DFT results

amorphous InGaZnO4 of low density (5.53 g/cm³), H atom (neighbours Ga at 1.67 Å (which has 4 O), In at 2.00 Å (5 O); nearest O at 2.46 and 2.53 Å) at an O vacancy holding one H (charge 0; as H on metal; the missing O was bonded to 3 In and 1 Ga; nearest metals Ga at 1.9 Å, In at 2.3 Å, In at 2.5 Å, In at 2.8 Å and In at 2.9 Å); HSE06 on r2SCAN geometries (remark: not checked against measurements; a learned potential made the glass; this form is never the stable one in HSE06); isotropic ¹H hyperfine coupling 18.7 MHz; principal ¹H hyperfine value (smallest in size) 16.8 MHz; principal ¹H hyperfine value (middle in size) 17.6 MHz; principal ¹H hyperfine value (largest in size) 21.9 MHz
amorphous gallium zinc oxide with an atomic Ga:Zn ratio of 5:1, H atom (neighbours Ga at 1.57 Å (which has 3 O), Zn at 1.96 Å (3 O); nearest O at 2.47 and 2.67 Å; H at 2.12 Å) at an O vacancy holding two H (charge +1; as two H on metals; the missing O was bonded to 2 Ga and 2 Zn; nearest metals Ga at 2.0 Å, Zn at 2.0 Å, Zn at 2.3 Å, Ga at 2.4 Å and Ga at 3.3 Å); r2SCAN (remark: a learned potential made the glass; this form is never the stable one in HSE06); isotropic ¹H hyperfine coupling 72.8 MHz; principal ¹H hyperfine value (smallest in size) 67.6 MHz; principal ¹H hyperfine value (middle in size) 69.3 MHz; principal ¹H hyperfine value (largest in size) 81.5 MHz